## free-standing (101) slab of tetragonal (P42/nmc) HfO<sub>2</sub> with 6 cation layers, indexed on a 3.6 × 3.6 × 5.2 Å cell, with 2 H2O taken up on each face, doped with 1 Al for Hf and 1 interstitial H per 45 Å² cell, dopants in the outermost cation layer at the face with the lower vacuum level before doping
r²SCAN on r²SCAN+rVV10 geometries results
remark: the same calculation in r2SCAN+rVV10 missed its lab check; the doped film is only metastable; the doped film is only metastable with the dopants in the middle
ΔE<sub>seg</sub> vs. mid-slab site (< 0 if segregation is favored): -1.414 eV per Al

## m-ZrO<sub>2</sub> (-111) slab in vacuum (P21/c, 6 cation layers), 2×1 cell, bare, doped with 2 Al for Zr and 1 O vacancy per 89 Å² cell, dopants in the second cation layer
r²SCAN+rVV10 results
remark: this method missed its lab check
ΔE<sub>seg</sub> vs. mid-slab site (< 0 if segregation is favored): -0.203 eV per Al